According to DFT (LDA), L12 FePd3 (Pm-3m) has a magnetization M of 1.0 μ_B/atom. When it is measured, the saturation moment per atom is 1.09 μB (Cu3Au type, 0 K, ordered state).
At the vdW-DF3-opt2 level, intermetallic Zr2Co (I4/mcm) shows a magnetization M of 0.0 μ_B/atom.